First-principles data

| compound | case | theory | remark | result |
|---|---|---|---|---|
| the reaction Ni(tmeda)Cl2* → NiCl2* + tmeda* on Al/Ni-terminated NiAl(110) | tmeda: tetramethylethylenediamine | optB88-vdW//rev-vdW-DF2 | this method puts whole depositions too far uphill | surface reaction energy ΔE, each adsorbate in its own cell -0.79 eV |
| amorphous SiO2 with 4.1 OH per nm² | reaction [C2H3O2]* + Mo(PhEt)2 → [C2H3O2]Mo(PhEt)* + PhEt (Mo(PhEt)2 = bis(ethylbenzene)molybdenum) at a full inhibitor layer of acetic acid (bound by AcOH + OH* → C2H3O2* + H2O; 3.4 per nm²), less one molecule per cell,, 1.45 nm² cell | r²SCAN+rVV10 | not checked against measurements; one patch of a glass that a learned potential made; the separated products may be too high; the slab has a lower form | overall reaction energy, separated reactants to separated products 1.55 eV |
| dimerized Si(100)-(2×1) surface saturated with one H atom per dimer atom | reaction Mo(CO)6 → Mo(CO)5* + CO, 1.18 nm² surface unit cell | r²SCAN+rVV10 | not checked against measurements | adsorbed-product state energy with respect to the isolated reactants 0.36 eV; overall reaction energy, separated reactants to separated products 0.56 eV; byproduct desorption energy, E$_{des}$ 0.20 eV |
| amorphous TiO$_{2}$ surface with an OH density of 4.1 nm⁻² | reaction Ru(tmm)(CO)3 → Ru(tmm)(CO)2* + CO (Ru(tmm)(CO)3 = tricarbonyl(trimethylenemethane)ruthenium) at a full inhibitor layer of aniline (bound by aniline + OH* → C6H6N* + H2O; 2.7 per nm²), less one molecule per cell,, 1.46 nm² surface unit cell | optB88-vdW//r²SCAN+rVV10 | not checked against measurements; one patch of a glass that a learned potential made | adsorbed-product state energy with respect to the isolated reactants -0.18 eV; overall reaction energy, separated reactants to separated products 0.27 eV |